Calculated properties

Compound	Symmetry	System	Method	Remark	Result
tetragonal Si2CGe	#115	(001) in-plane biaxial strain of +1%	LDA	-	density of electronic states g(E) within roughly 0.2 eV on either side of the Fermi level 0.180 states/eV per atom; elastic strain energy 1.976 meV/atom; mean in-plane stress σ_∥ (positive = tensile) 2.002 GPa
FePS3	C2/m	+2.25% biaxial strain in the (001) plane, other dimensions held	rVV10	-	⟨d_NN⟩ 2.170 Å; minimum distance from Fe to its nearest neighbors 2.553 Å; maximum first-shell Fe–neighbour separation r_max 2.582 Å
In2Ga4P5As	Cm	-	revPBE	doubtful: it includes the strain energy of another functional's geometry	ΔH_f -0.3 eV atom⁻¹
W2S3Se	-	atomically thin sheet, at the lattice parameters of Re2S3Se	RPBE	doubtful	VBM depth below vacuum 5.6 eV